DFT results

Task: estimate the HSE06 hybrid DFT result for Ge on the Si site neighboring P on the Si site (GeSi–PSi) in beta-Si$_3$N$_4$ (space group P6$_3$/m) (remark: Ge_Si–P_Si(-3) has rearranged away from the named sites; some electrons of Ge_Si–P_Si(-3) may be the host's own).
Answer: metastable (-2/-3) CTL above the VBM 4.67 eV and metastable (-2/-3) CTL below the CBM 1.11 eV